MoMn2FeAs2 (P-4m2) by r²SCAN => calculated E$_g$ 0.00 eV
tetragonal CsAuI$_2$Br (I4/mmm) by HSE => calculated E$_g$ 0.76 eV
orthorhombic Cs$_3$Au$_3$As$_2$ (Cmcm) by r²SCAN => calculated E$_g$ 1.44 eV
rhombohedral Rb$_2$NaAu$_3$As$_2$ (R3m) by HSE => calculated E$_g$ 1.26 eV
RbLuSe2 (R-3m) by HSE => calculated E$_g$ 2.77 eV
triclinic Bi$_2$Si$_2$O$_7$ (P-1) by DD-r2SCANH with spin-orbit coupling => calculated E$_g$ 5.52 eV
BaFeCu5As2 (P4/mmm) by r2SCAN+rVV10 => calculated E$_g$ 0.00 eV
orthorhombic YUSe$_5$ (Pmmn) by r²SCAN => calculated E$_g$ 0.00 eV
tetragonal MgZrNi$_2$Bi$_2$ (P-4m2) by r²SCAN => calculated E$_g$ 0.00 eV
cubic Re$_3$Os (Pm-3m) by GGA-PBE => calculated E$_g$ 0.00 eV
EuAs2O4 (C2/m) by r²SCAN => calculated E$_g$ 0.25 eV
Cd3Co3Fe2O12 (Ia-3d) by r2SCAN+U => calculated E$_g$ 0.54 eV
cubic MnF$_2$ (Pa-3) by r2SCAN+U+rVV10 => calculated E$_g$ 3.43 eV [lab value: MnF2 (rutile, P42/mnm): band gap 9.0 eV]
LiAsO3 (C2/c) by HSE => calculated E$_g$ 5.31 eV
LuRhO3 (Pnma) by r2SCAN+rVV10 => calculated E$_g$ 1.38 eV [lab value: band gap 2.2 eV (perovskite, approximate value)]
orthorhombic Tl$_2$Mn$_3$Se$_4$ (C222) by HSE => calculated E$_g$ 2.09 eV